Calculated properties

| Crystal | Space group | Theory | Volume [Å³/atom] |
|---|---|---|---|
| Re2BeB2 | Cmmm | DFT-r2SCAN | 10 |
| triclinic Ag₂TiF₈ | P1̄ | r²SCAN+U | 17 |
| YFe6Al6 | Immm | DFT-r2SCAN | 14 |
| tetragonal ordered Zr₃Hg₀.₅Cd₀.₅ | P4/mmm | r²SCAN+rVV10 | 22 |